DFT results

Q: What does r²SCAN give for SiC (silicon carbide) (P63mc) (4H, tensile loading ∥ [2-1-13], uniaxial stress state)?
A: The distance between the Si-C neighbours that the load stretches most (at 12.5% tensile strain) is 2.100 Å, the distance between the Si-C neighbours that the load stretches most (at 15% tensile strain) is 2.168 Å, the distance between the Si-C neighbours that the load stretches most (at 16.5% tensile strain) is 2.214 Å, the distance between the Si-C neighbours that the load stretches most (at 17.5% tensile strain) is 2.250 Å, the distance between the Si-C neighbours that the load stretches most (at 18.8% tensile strain) is 2.302 Å and the distance between the Si-C neighbours that the load stretches most (at 20% tensile strain) is 2.369 Å.